| compound | symmetry | case | functional | result |
|---|---|---|---|---|
| hafnium ditelluride | P-3m1 | - | PBE+D3(BJ) | density of states within about 0.2 eV of the Fermi level 0.294 states/eV per atom; mean Fermi velocity 5.091 10⁵ m/s |
| Mo2Pt3Pd | Pmm2 | +2% biaxial strain in the (001) plane, other dimensions held | r²SCAN | density of states within about 0.2 eV of the Fermi level 0.621 states/eV per atom |